Simulation summary

RbAu (#63) | HSE06 hybrid DFT | theoretical E$_{gap}$: 0.19 eV
MnFe$_{2}$As (#123) | r2SCAN meta-GGA | theoretical E$_{gap}$: 0.00 eV